First-principles data

Li substituting for Cd in CdHg2S3 (P3m1) (1 in 4) was studied in PBE (remark: doubtful), where its net spin magnetic moment per cell equals 0.302 μ_B and its maximum site-projected spin moment equals 0.018 μ_B. The (001) surface plane of CrB-type nickel monoboride (8.9 Å film) was studied in PBE, where its average DOS within approximately ±0.2 eV of the Fermi level equals 0.289 states/eV per atom. S_C in niobium hemicarbide (P-3m1, trigonal) (25% S) was studied in PBE, where its unit cell dimension a equals 3.220 Å, its cell length c equals 4.974 Å, its average bond length at the dopant site (6 nearest neighbors) equals 2.338 Å and its relative change in mean atomic volume equals 5.554 %. Within PBE, Cl substituting for S (site 2 of 2) in Sn2S3Te (Ima2) (16.7% Cl) is found to have a calculated occupied-unoccupied gap of 0.000 eV.